Computed values

* HfZrO4 [Pc], La on Hf's site next to W on Hf's site, polar orthorhombic phase, Hf and Zr in alternate (001) planes, charge -2, spin 3/2, about C1 symmetry, nucleus: Zr with 7 O at 2.05 to 2.31 Å, 3.46 Å from the atom with the most spin: PBEsol on HSE06 geometries (remark: hardly checked against measurements for such a metal; the isotropic part is numerically unsure by about 3 MHz; the isotropic part lacks core polarization) isotropic ⁹¹Zr hyperfine coupling a -6.73 MHz
* monoclinic ZrO2 [P21/c], Os on Zr's site, charge 0, spin 1, about C1 symmetry, nucleus: Zr with 7 O at 2.05 to 2.26 Å, 3.19 Å from the atom with the most spin: PBEsol on HSE06 geometries (remark: hardly checked against measurements for such a metal; the isotropic part is numerically unsure by about 3 MHz; the isotropic part lacks core polarization) isotropic ⁹¹Zr hyperfine coupling a -12.0 MHz